Computed values

Crystal, Symmetry, System, Functional, Remark, Mean outward shift of the defect site's first shell of neighbours [Å], Largest shift of a host atom [Å]
TlCdZrF7, Cmcm, "neutral V_F center (site 4 of 4), 40-atom simulation cell", r2SCAN, doubtful: a label or description may not fit the structure that was computed, -0.563, 2.539
LaAg8Zn4, C2/m, "neutral Ag_Zn center, 26-atom simulation cell", r2SCAN, -, 0.045, 0.068
Mg5PdZn2, Fmmm, "neutral V_Mg center (6-fold site), 32-atom simulation cell", r2SCAN, -, -0.532, 2.622
Sc3Cu6Ga5, C2/m, "neutral V_Sc center (12-fold site), 28-atom simulation cell", r2SCAN, -, -0.005, 0.142
layered LiMoO2, R-3m, "neutral Li vacancy, 28-atom cell", r2SCAN, -, 0.098, 0.285
Si2GeSn, P1, "neutral Ge_Si center (next to 3 Ge and 1 Sn), 32-atom simulation cell", r2SCAN, -, 0.041, 0.052
YTl2GaI6, R3, "neutral Ga_Tl center (site 1 of 2), 30-atom simulation cell", r2SCAN, -, -0.122, 0.225
Ir4CuGa3, I4/mmm, "neutral Cu-on-Ga antisite (8-fold site), 32-atom cell", r2SCAN, -, 0.004, 0.046
Cs3RbK2Bi2, P3m1, "neutral V_K center (3-fold site), 32-atom simulation cell", r2SCAN, -, 0.123, 0.521
HfZrCS, R3m, "neutral V_Zr center, 28-atom simulation cell", r2SCAN, -, 0.094, 0.098
La2PdNi3As4, P-4m2, "neutral V_La center, 30-atom simulation cell", r2SCAN, -, -0.021, 0.074
Sr2MgPd4Sb3, P-4m2, "neutral Pd vacancy (site 1 of 3), 30-atom cell", r2SCAN, -, -0.036, 0.081